Q: What does rev-vdW-DF2 give for a cluster of 5 In atoms on the clean β-Si3N4(0001) surface (lowest form found, unreacted with the surface) (remark: the same calculation in r2SCAN+rVV10 missed its lab check; a cluster fell apart in this method; the heaped form may be barely stable, or a saddle; the surface is metastable, as it has a lower form)?
A: The cluster binding energy per atom vs. separated adatoms on the surface (positive = bound) is 0.24 eV, the single-atom removal energy, referenced to an isolated adatom on the surface is 0.50 eV, the Eb = (E_slab + n E_atom − E_cluster/slab)/n is 3.13 eV and the energy cost of dividing into two surface-bound clusters with 3 and 2 atoms is 0.57 eV.

Task: estimate the PBEsol result for Rh4 on θ-TaN(0001) terminated by a full NH layer in place of the next N (lowest form found, unreacted with the surface) (remark: the same calculation in r2SCAN+rVV10 missed its lab check; the intact adatom is only metastable; rests on an intact structure that is metastable against reacting with the surface; an idealized termination).
Answer: cluster binding energy per atom vs. separated adatoms on the surface (positive = bound) 1.10 eV

Task: estimate the rev-vdW-DF2 result for a 5-atom In cluster on Si(111), with one CH3 on each top Si atom (lowest form found, unreacted with the surface) (remark: the same calculation in r2SCAN+rVV10 missed its lab check).
Answer: cluster binding energy per atom vs. separated adatoms on the surface (positive = bound) 1.20 eV, single-atom removal energy, referenced to an isolated adatom on the surface 1.61 eV, Eb = (E_slab + n E_atom − E_cluster/slab)/n 1.45 eV and energy cost of dividing into two surface-bound clusters with 3 and 2 atoms 2.21 eV

Q: What does r²SCAN+rVV10 give for a 4-atom Ag cluster on bare RuO2(110) (lowest form found, unreacted with the surface) (remark: this method missed its lab check; the slab's magnetism may be an artefact)?
A: The cluster binding energy per atom vs. separated adatoms on the surface (positive = bound) is 0.80 eV, the single-atom removal energy, referenced to an isolated adatom on the surface is 1.01 eV, the energy per atom relative to the bulk metal is 0.66 eV, the Eb = (E_slab + n E_atom − E_cluster/slab)/n is 2.51 eV and the energy cost of dividing into two surface-bound clusters with 2 and 2 atoms is 0.84 eV.

Q: What does rev-vdW-DF2 give for a 3-atom Pd cluster on monolayer 1T-HfS2 (lowest form found, unreacted with the surface) (remark: the same calculation in r2SCAN+rVV10 missed its lab check)?
A: The cluster binding energy per atom vs. separated adatoms on the surface (positive = bound) is -0.19 eV, the energy per atom relative to the bulk metal is 0.82 eV and the Eb = (E_slab + n E_atom − E_cluster/slab)/n is 3.21 eV.

Q: What does PBEsol give for a cluster of 3 Ru atoms on the bare InP(110) surface (lowest form found, including any reaction with the surface) (remark: the same calculation in r2SCAN+rVV10 missed its lab check; an atom lies within the surface; it reacts with the surface, and a lower structure may well be missing)?
A: The cluster binding energy per atom vs. separated adatoms on the surface (positive = bound) is 1.01 eV and the energy per atom relative to the bulk metal is 0.63 eV.

Q: What does RPBE give for a 5-atom Ru cluster on TiN(111) terminated by a complete NH layer at the positions of the next N layer (lowest form found, unreacted with the surface) (remark: the same calculation in r2SCAN+rVV10 missed its lab check; the intact adatom is only metastable; a much lower form may have been missed; rests on an intact structure that is metastable against reacting with the surface; an idealized termination)?
A: The cluster binding energy per atom vs. separated adatoms on the surface (positive = bound) is 0.81 eV and the single-atom removal energy, referenced to an isolated adatom on the surface is 1.38 eV.

Task: estimate the r²SCAN+rVV10 result for Ir_3 on clean C54 TiSi2(001) (lowest form found, including any reaction with the surface) (remark: this method missed its lab check; may include a change of the surface itself; it reacts with the surface, and a lower structure may well be missing; the thin slab distorts; the surface is metastable, as it has a lower form).
Answer: cluster binding energy per atom vs. separated adatoms on the surface (positive = bound) -0.53 eV and energy per atom relative to the bulk metal -1.54 eV

Q: What does HSE06+D3(BJ)//r²SCAN+rVV10 give for a 4-atom tungsten cluster adsorbed on the α-cristobalite SiO2(101) surface bearing 2.4 trimethylsiloxy and 2.4 OH groups per nm² (lowest form found, unreacted with the surface) (remark: the same calculation in r2SCAN+rVV10 missed its lab check; may include a change of the surface itself; an atom lies within the surface; rests on an intact structure that is metastable against reacting with the surface)?
A: The cluster binding energy per atom vs. separated adatoms on the surface (positive = bound) is 3.04 eV, the Eb = (E_slab + n E_atom − E_cluster/slab)/n is 3.72 eV and the energy cost of dividing into two surface-bound clusters with 2 and 2 atoms is 4.87 eV.